Simulation summary

crystal & space group & functional & net spin moment [μB per atom] \\
\hline
Ni2VGa & Fm-3m & r2SCAN+rVV10 & 0.0 \\
Al1 Cd2 Cu1 Te4 & I-4 & r²SCAN & 0.0 \\
LiAgO2 & F222 & r²SCAN & 0.0 \\
CeNiAl & P-62m & GGA-PBE & 0.0 \\
Ca1 Cu1 In2 & Cmcm & r²SCAN & 0.0 \\
Br5 Cl1 Cs2 In2 & I4mm & r2SCAN+rVV10 & 0.0 \\
Cs1 Cu2 P2 Rb3 & Pm & r²SCAN & 0.0 \\
K4 O4 Zr1 & P-43m & HSE & 0.0 \\
Au2 Cs3 N12 Rb3 & C2/m & r2SCAN+rVV10 & 0.0 \\
Ga1 Mg2 Rh1 & F-43m & r²SCAN & 0.0 \\
LaBeFeO4 & P63 & r2SCAN+U & 0.0 \\
Br6 K2 Sn1 & R-3 & r2SCAN+rVV10 & 0.0 \\
UO2(OH)2·H2O & Pnc2 & r2SCAN+rVV10 & 0.0 \\
KCrO2 & Fd-3m & r2SCAN+U & 0.8 \\
Pd3 Ti2 & Cmcm & GGA-PBE & 0.0 \\
Ca1 O6 Te1 Zr1 & Pna2_1 & r²SCAN & 0.0 \\